Simulation summary

HfTa2NbC4 in P2/m was studied in r2SCAN meta-GGA, where its elastic constant (C44) equals 247 GPa, its elastic constant (C55) equals 246 GPa, its elastic constant (C66) equals 218 GPa, its elastic constant (C15) equals -38.9 GPa, its elastic constant (C25) equals 40.1 GPa and its elastic constant (C35) equals -1.0 GPa.

Within r2SCAN meta-GGA, MgPdPt2O6 in Cmmm is found to have an elastic constant (C11) of 345 GPa, an elastic constant (C12) of 142 GPa, an elastic constant (C13) of 119 GPa, an elastic constant (C22) of 356 GPa, an elastic constant (C23) of 141 GPa and an elastic constant (C33) of 367 GPa.